Simulation summary

| crystal | symmetry | case | functional | remark | magnetic moment per atom [μB per atom] |
|---|---|---|---|---|---|
| rhombohedral LiCo₃Fe₃Si₃Ge | R3m | - | rSCAN | - | 0.6 |
| rhombohedral CuMnSe₂ (112̄0) surface | R3̄m | 5.6 Å thick | PBE | - | 1.0 |
| MnB | - | film with its surfaces parallel to the (001) planes, ~8 Å thick, outermost Mn replaced by Co | LDA | - | 0.6 |
| MnZnOTe | P3m1 | (11-20) surface, 3.9 Å film | PBE | - | 1.2 |
| MnAlGe | - | (100) film, about 8 Å thick, with Fe for the outermost Mn | optB86b-vdW | - | 0.7 |
| trigonal FeCl₃ | P312 | atomically thin sheet, N = 2 layers | PBEsol | - | 1.2 |
| CrTe | - | film with its surfaces parallel to the (101̄0) planes, ~10 Å thick, outermost Te replaced by S | LDA (VWN) | - | 1.8 |
| rhombohedral Fe₂O₃ (0001) surface | R3̄c | 8.8 Å thick | PBE+U | - | 1.8 |
| triclinic Hf₂TiVO₈ | P1̄ | - | PBEsol | - | 0.1 |
| cubic Pb₂FeTaO₆ | Fm3̄m | - | r2SCAN | not the ground state | 0.5 |
| CrO2 | - | (100) film, about 9 Å thick, with S for the outermost O | PBE | - | 0.7 |
| orthorhombic KNaMn₂Fe₂As₄ | Cmm2 | - | LDA | - | 0.5 |